First-principles data

formula & space group & system & functional & remark & result & lab value \\
\hline
SnGeS$_4$ & P2/m, No. 10 & nanosheet, number of layers: 1 & PBE+D3(BJ) & - & harmonic average of the effective mass of holes over crystal directions 0.485 m0 & - \\
InN & F$\bar{4}$3m, No. 216 & neutral In vacancy defect, 32-atom cell, In-rich growth conditions & PBE+D3(BJ) & doubtful: it includes the strain energy of another functional's geometry & formation energy E$_f$ 6.37 eV & - \\
Al$_2$NiRu & P4/mmm, No. 123 & - & DFT-PBEsol & - & formation energy from the elements -0.69 eV per atom & - \\
Hf2SnO6 & - & sheet & DFT-PBE & - & electron band mass 0.67 m0 & - \\
Sn2Si3C4Ge & R3m & (11-20) surface, 3.4 Å film & DFT (r2SCAN) & - & EA 3.93 eV & - \\
wurtzite InAs & - & (10$\bar{1}$0) slab, 11.2 Å slab & PET-MAD-S 1.6 (machine-learned potential) & - & E$_{surf}$ 0.50 J/m2 & InAs (F-43m): surface energy 0.43 J/m² (single crystal, (110) face, indentation) \\
brezinaite (Cr3S4) & C2/m & (001) surface, 16.2 Å film & DFT-PBE & - & mean nearest-neighbor separation 2.319 Å; distance between the top and bottom atomic planes of the slab 15.19 Å; minimum distance between any two atoms 2.170 Å & - \\
GaInSe$_2$ & P$\bar{3}$m1, No. 164 & - & DFT (LDA) & doubtful: it includes the strain energy of another functional's geometry & formation energy from the elements -0.47 eV per atom & - \\